Calculated properties

Compound  Case  Theory  Remark  Infrared intensity (per cell, field normal to the surface) [km/mol]
Q³ α-cristobalite SiO2(101) surface (4.9 SiOH nm⁻²)  band of the Si-O stretch of OH bonded to Si (mixed with the motion of the slab's own bonds; the lower in wavenumber of 2 such; one mode per cell) at the reacting site before the step O-HfCl3* + N2H4 → O-HfCl2(NHNH2)* + HCl (earlier: HfCl4 binds at O-H and loses Cl as HCl), cell covering 1.6 square nanometres  rev-vdW-DF2  not checked against measurements  41
Si(110) covered with hydrogen except at the reacting site  band of the Si-H stretch of SiH bonded to Ge and two Si (one mode per cell) beside the reacting site before the step SiH2Cl2(g) → SiH2Cl* + Cl* (at two bonded surface atoms (bare Ge and bare Ge)), cell covering 1.3 square nanometres  rev-vdW-DF2  not checked against measurements  5.8
amorphous InGaZnO4 with 6.9 OH per nm²  band of the bend of OH bonded to Ga and In (the higher in wavenumber of 2 such; one mode per cell) at the reacting site after the step O-H* + TiCl4 → O-TiCl3* + HCl, 1.2 nm² cell  r2SCAN+rVV10  not checked against measurements; one small patch, and a learned potential made the glass; the product may have lower forms  0.3